First-principles data

Crystal, Symmetry, System, Method, Mean Fermi velocity [×10⁵ m/s]
tetragonal LaRuGe, No. 129, r2SCAN lattice parameters and atomic positions, DFT-PBEsol, 3.36
parkerite-type Pd3Bi2Se2, -, "DFT structure at the r2SCAN level, a axis longest and c shortest", DFT-PBEsol, 6.09
tetragonal BaPtSn3, No. 107, r2SCAN lattice parameters and atomic positions, DFT (r2SCAN), 7.91
cubic LaRu4P12, No. 204, r2SCAN lattice parameters and atomic positions, hybrid DFT (HSE06), 2.92